Computed values

* Sr6SiGeO2 (Imm2): mTASK hole mass (harmonic mean over directions) 0.234 m_e
* Mg2SrBr6 (P-62m): DFT (PBEsol) hole mass (harmonic mean over directions) 0.697 m_e
* Mg2HfS3O (Cm): TM hole mass (harmonic mean over directions) 0.635 m_e
* PbAsO2I (Cmcm): vdW-DF3-opt1 hole mass (harmonic mean over directions) 0.731 m_e
* Li2BaTe2 (I4/mmm): r2SCAN meta-GGA hole mass (harmonic mean over directions) 0.540 m_e
* Tl2H2TeSe (P-1): N12 hole mass (harmonic mean over directions) 2.194 m_e
* InPO4 (F-43m): MS-PBEl (remark: doubtful) hole mass (harmonic mean over directions) 4.232 m_e
* ZrGeO4 (Cmmm): DFT-LDA hole mass (harmonic mean over directions) 1.688 m_e